First-principles data

At the rev-vdW-DF2 level, the cyclic adsorbate cyclo[CH₂CH₂CH₂CH₂CH₂CH₂CH₂CH] on an Ir(111) slab shows a nearest-neighbour C_ads–Ir_surf distance of 2.15 angstrom and a max. C-C bond length (adsorbate) of 1.55 angstrom.